Sr2ZnSi2O7 (P-421m), (110) surface, ending in SiO over 2 O, from the bulk band edges / DFT (r2SCAN) / electron affinity: 2.09 eV
O4Sr2Zr(101) surface (Pbam), top layer O, then O and Sr / DFT (r2SCAN) / outer atoms move out from slab middle (O): -0.79 Å
InPd2Zr(100) surface (Fm-3m), top layer a half layer of Pd, then ZrIn / DFT (r2SCAN) / outer atoms move out from slab middle (Pd): -0.23 Å
monoclinic HfO2 (P21/c), C on O's site next to Mg on Hf's site / hybrid DFT (HSE06) / metastable transition level above valence band (-2/-3): 3.93 eV / metastable transition level below conduction band (-2/-3): 1.76 eV / metastable transition level above valence band (-3/-4): 3.88 eV / metastable transition level below conduction band (-3/-4): 1.81 eV